DFT results

With PBEsol, we obtain for cubic BN (boron nitride) [F-43m] (-3% uniaxial strain parallel to [110]) a density ρ of 3.596 g cm⁻³, an average nearest-neighbor distance of 1.537 Å, a shortest N–X distance (X in the first shell) of 1.537 Å, a distance from N to its farthest first-shell neighbor of 1.563 Å and a mean transverse strain ε_trans of 0.328 %. As measured, unstrained BN (zincblende, F-43m) has a density of 3.45 g/cm³ (298 K).